DFT results

## bare Ir(111), surface Ir atom (bonded to H and 9 Ir, and to C and B of the adsorbate; 0.1 Å above the adsorbate-free surface's top heavy atom; one of 3 alike) beside intact adsorbed BMe3, coverage 0.98 per nm²
r2SCAN ΔSCF on r2SCAN+rVV10 geometries results
remark: its lab check passed, but had no case like this; at best metastable, as a reacted form is lower
Ir 4f7/2 BE (vs. E_F, one-point calibration to experiment): 60.64 eV
iridium 4f7/2 core-electron binding energy shift (ΔCEBE) from the same level in the substrate: -0.17 eV
initial-state contribution to the Ir 4f7/2 core-level shift relative to the substrate peak: -0.24 eV
ΔBE_final(Ir 4f7/2) vs. substrate peak: 0.07 eV